Formula; Symmetry; Case; Theory; Direction-averaged κ_L for 20 nm grains at 300 K from the phonon BTE with an MLIP [W m-1 K-1]
defect chalcopyrite zinc gallium telluride; I-4; temperature: 300, grain: 20; Boltzmann equation in PET-MAD, on a structure that the potential relaxed and DFT didn't; 1.46
Zn3BeS4; I-42m; temperature: 300, grain: 20; Boltzmann equation in PET-MAD, on a structure that the potential relaxed and DFT didn't; 3.01